Calculated properties

Cu₂Al₃ (space group P-3m1, trigonal), -0.8% equibiaxial strain in (10-10) | PBEsol+D3 | near-Fermi-level density of states (DOS, window half-width ≈ 0.2 eV) 0.250 states/eV per atom
TaMoC₂ (space group P-6m2, hexagonal) | DFT (LDA) | near-Fermi-level density of states (DOS, window half-width ≈ 0.2 eV) 0.492 states/eV per atom | mean Fermi speed 3.751 10⁵ m/s
LaLuMn₂Al₆ (space group Fm-3m, cubic) | DFT (LDA) | near-Fermi-level density of states (DOS, window half-width ≈ 0.2 eV) 0.372 states/eV per atom | Hill shear modulus 52.08 GPa | modulus of elasticity (Hill average) 132.8 GPa | elastic stiffness coefficient c11 256.2 GPa | elastic stiffness coefficient c12 19.52 GPa | elastic stiffness coefficient c44 27.85 GPa
ZrPtGe₂ (space group P4/nmm, tetragonal) | DFT-r2SCAN | near-Fermi-level density of states (DOS, window half-width ≈ 0.2 eV) 0.490 states/eV per atom
Sc₄SbTe₃S (space group Cm, monoclinic) | DFT-PBEsol | near-Fermi-level density of states (DOS, window half-width ≈ 0.2 eV) 0.291 states/eV per atom
Rh₇Ag (space group Fm-3m, cubic) | DFT-r2SCAN | near-Fermi-level density of states (DOS, window half-width ≈ 0.2 eV) 1.458 states/eV per atom | Hill shear modulus 123.4 GPa | modulus of elasticity (Hill average) 318.2 GPa | elastic stiffness coefficient c11 363.1 GPa | elastic stiffness coefficient c12 195.4 GPa | elastic stiffness coefficient c44 159.9 GPa
P (space group I4/mmm, tetragonal) | DFT (LDA) | near-Fermi-level density of states (DOS, window half-width ≈ 0.2 eV) 0.561 states/eV per atom
ZrTiSSe₃ (space group Pm, monoclinic) | rev-vdW-DF2 | near-Fermi-level density of states (DOS, window half-width ≈ 0.2 eV) 0.178 states/eV per atom
Sc₂Rh₄Cu₂B (space group I4/mmm, tetragonal) | DFT-HSE06 | near-Fermi-level density of states (DOS, window half-width ≈ 0.2 eV) 0.180 states/eV per atom
Mg6Pt2Ag (space group P-3m1) | SCAN+rVV10 | near-Fermi-level density of states (DOS, window half-width ≈ 0.2 eV) 0.336 states/eV per atom
RhCo₃N (space group Pm-3m, cubic) | DFT-PBEsol | near-Fermi-level density of states (DOS, window half-width ≈ 0.2 eV) 1.335 states/eV per atom | spin polarisation in the vicinity of the Fermi level -49.92 % | Hill shear modulus 109.7 GPa | modulus of elasticity (Hill average) 286.0 GPa | elastic stiffness coefficient c11 419.8 GPa | elastic stiffness coefficient c12 154.2 GPa
Re₅Ni (space group P4/mmm, tetragonal) | WC | near-Fermi-level density of states (DOS, window half-width ≈ 0.2 eV) 1.003 states/eV per atom
Sc5In4Sn (space group P4/mmm) | DFT-PBEsol | near-Fermi-level density of states (DOS, window half-width ≈ 0.2 eV) 1.092 states/eV per atom
ZrSnSe₄, freestanding sheet, isotropic in-plane strain of -1% | DFT-PBEsol | near-Fermi-level density of states (DOS, window half-width ≈ 0.2 eV) 0.202 states/eV per atom | elastic strain energy 2.027 meV atom⁻¹ | mean in-plane 2D stress (positive = tensile) -0.761 N/m
RuPd₅ (space group C2/m, monoclinic), uniaxial strain ∥ [100]: +0.8% | DFT-r2SCAN | near-Fermi-level density of states (DOS, window half-width ≈ 0.2 eV) 1.549 states/eV per atom | elastic strain energy 0.606 meV atom⁻¹ | uniaxial stress (tension positive) 1.619 GPa
Fe₃Mn (space group P2/m, monoclinic) | LDA (VWN) | near-Fermi-level density of states (DOS, window half-width ≈ 0.2 eV) 1.156 states/eV per atom | mean Fermi speed 2.570 10⁵ m/s | spin polarisation in the vicinity of the Fermi level 38.87 % | largest single-site spin moment (m_max) 2.092 Bohr magnetons